DFT results

r²SCAN+SOC run on tetragonal Al2GaLa5 (I4/mcm), neutral V_Ga center, 32-atom host supercell, chemical potentials taken from the elemental phases (remark: doubtful: it includes the strain energy of another functional's geometry) finished: energy of formation = 1.95 eV
DFT-PBEsol run on Nb6SnS8 (P-3), O substituting for S (6-fold site), 1 in 16 finished: substitution energy E_sub = -0.55 eV
DFT (LDA) run on magnesium aluminate spinel (Fd-3m), Mo_Mg center, site fraction 1/8 (remark: doubtful: it includes the strain energy of another functional's geometry) finished: substitution energy E_sub = 8.47 eV
DFT-PBEsol run on Al4PtGe, (101) slab, thickness ≈ 14 Å, indices referred to the ordered cell, Tl substituted for the outermost Al finished: work function φ = 3.89 eV
DFT (LDA) run on monoclinic SnScF5 (C2/c), neutral Sc_i center, 28-site supercell finished: total spin moment m_s of the cell = 1 Bohr magnetons, highest spin magnetic moment among all atomic sites = 0.203 Bohr magnetons
DFT-r2SCAN run on cubic AlNiRh2 (Fm-3m), (1 1 0) facet, d_slab = 10.4 Å finished: surface energy σ = 2.14 J/m^2
DFT-HSE06 run on tetragonal MnKTe2 (I-4m2), (1 0 0) facet, d_slab = 4.3 Å finished: work function φ = 4.83 eV
DFT-r2SCAN run on In3Al4AsSb6 (R3m), neutral Cu interstitial, 42-atom cell, from the pure elements (remark: doubtful) finished: energy of formation = 1.68 eV
PET-MAD-S 1.6 (machine-learned potential) run on PoSe (P4/mmm) finished: polycrystalline shear modulus in the Voigt-Reuss-Hill approximation = 10.02 GPa, aggregate Young's modulus Y (VRH) = 28.35 GPa, Voigt-Reuss-Hill Poisson ratio ν_VRH = 0.415
vdW-DF run on orthorhombic Ca3SiO (Imma) finished: theoretical occupied-unoccupied gap = 0.082 eV
DFT-HSE06 run on hexagonal Pt2Si3 (P63/mmc), Cd_Pt center, site fraction 1/12 finished: substitution energy E_sub = 3.61 eV
r²SCAN+SOC run on trigonal TiZr3Sb2As2 (P3m1), Ta_Zr center (site 2 of 3), site fraction 1/12 (remark: doubtful: it includes the strain energy of another functional's geometry) finished: substitution energy E_sub = 2.07 eV
DFT-PBEsol run on ZrNb2P (Cmcm), neutral Zr-on-Nb antisite, 24-atom cell, from the pure elements finished: energy of formation = 0.11 eV
MS0 run on tetragonal InCaN (P4/nmm) finished: theoretical band gap = 0.00 eV
HISS run on Sn2ZrHfS8, (100) slab, approximately 12 Å thick, with Se on the outermost S sites finished: theoretical band gap = 1.45 eV
DFT (LDA) run on orthorhombic HgAgSBr (Pmma), As_S center, site fraction 1/8 (remark: doubtful: it includes the strain energy of another functional's geometry) finished: substitution energy E_sub = 1.33 eV
r²SCAN+rVV10 run on hexagonal Mo2WZrS8 (P-6m2), Fe_Mo center, site fraction 1/6 finished: density of states N(E) averaged over approximately E_F ± 0.4 eV = 0.228 states/eV per atom, spin polarization around the Fermi energy = 36.53 %, total spin moment m_s of the cell = 1.962 Bohr magnetons, highest spin magnetic moment among all atomic sites = 1.746 Bohr magnetons
DFT-PBEsol run on AlAu2Ti, (110) slab, ca. 9 Å thick finished: work function φ = 4.42 eV
r²SCAN+SOC run on tetragonal AlGaHf (P4/nmm), (1 0 0) facet, d_slab = 9.6 Å (remark: doubtful: it includes the strain energy of another functional's geometry) finished: surface energy σ = 1.78 J/m^2
PBE0 run on trigonal Zn2Mg2S3Te (P3m1), neutral F_i center, 32-site supercell (remark: doubtful) finished: theoretical widest band gap in the vicinity of the Fermi level = 1.106 eV, total spin moment m_s of the cell = 0.000 Bohr magnetons, highest spin magnetic moment among all atomic sites = 0.000 Bohr magnetons
DFT (LDA) run on tetragonal Ag2TeI4 (I4/m), (1 0 0) facet, d_slab = 12.0 Å finished: ionization potential (IP) = 6.18 eV
HSE12 run on tetragonal Mn2LaBaS5 (P4/mmm) (remark: not the ground state) finished: highest spin magnetic moment among all atomic sites = 4.261 Bohr magnetons
PET-OMAD-S (machine-learned potential) run on In2AlAs3 (C2221), Si substituting for As (next to 2 Al and 2 In), 1 in 12 finished: substitution energy E_sub = 1.47 eV
HSE06+D3(BJ) run on monoclinic tin sesquioxide (Sn2O3) (C2/m), neutral V_O center (site 1 of 3), 30-atom simulation cell, O-rich chemical potentials (remark: doubtful: it includes the strain energy of another functional's geometry) finished: energy of formation = 4.19 eV
DFT-PBEsol run on rhombohedral GaZn3Y3La (R3m) finished: volume per atom = 22.7 Å3/atom
MS-B86bl run on trigonal Ti2HfSe6 (P-31c) (remark: doubtful: it includes the strain energy of another functional's geometry) finished: enthalpy of formation = -1.16 eV atom⁻¹
PET-OMAD-S (machine-learned potential) run on orthorhombic LaPSe (Pnma), (1 1 0) facet, d_slab = 10.3 Å finished: surface energy σ = 0.57 J/m^2
DFT-r2SCAN run on monoclinic Pd2WNbSi2 (P21/m), Cd_Pd center (site 1 of 2), site fraction 1/8 finished: density of states N(E) averaged over approximately E_F ± 0.4 eV = 0.426 states/eV per atom
HSEsol run on Ir6Zn5Ge (Cmmm), (010) surface, 19.1 Å film (remark: doubtful: it includes the strain energy of another functional's geometry) finished: surface energy σ = 2.24 J/m^2
DFT-PBEsol run on MoCo8 (I4/mmm), (001) surface, 5.2 Å film finished: density of states N(E) averaged over approximately E_F ± 0.2 eV = 1.646 states/eV per atom, spin polarization around the Fermi energy = -67.45 %, highest spin magnetic moment among all atomic sites = 1.686 Bohr magnetons
r²SCAN+D3(BJ) run on ZrSnS3Se (Cm) finished: cell length a = 24.77 angstrom, lattice constant b = 3.687 angstrom, c-axis length = 6.481 angstrom, β (conventional cell) = 103.7 degrees
DFT-r2SCAN run on CsNaPH (P3m1), (11-20) surface, 10.2 Å film finished: theoretical band gap = 1.20 eV